Calculated properties

wurtzite GaN, manganese–aluminum complex (Mn_Ga–Al_Ga), charge +1, spin 3/2, about C1 symmetry, nucleus: Ga with 4 N at 1.93 to 2.00 Å, 3.19 Å from the atom with the most spin | DFT-HSE06 | nuclear quadrupole coupling constant (NQCC) of gallium-69: 16.7 MHz | asymmetry of the EFG tensor: 0.37 | atomic spin population (Voronoi partitioning): 0.009 electrons | PAW-sphere s spin population of the atom: 0.004 electrons | p-projected spin magnetization within the atom's PAW sphere: 0.007 electrons
beta-Ga₂O₃, lithium–beryllium complex (Li_Ga–Be_Ga), charge 0, spin 1/2, on the Ga site with 4 O at a mean 1.84 Å and the Ga site with 4 O at a mean 1.84 Å, about C1 symmetry, nucleus: Ga with 6 O at 1.94 to 2.08 Å, 1.96 Å from the atom with the most spin | PBEsol on HSE06 geometries | nuclear quadrupole coupling constant (NQCC) of gallium-69: 11.8 MHz | atomic spin population (Voronoi partitioning): -0.003 electrons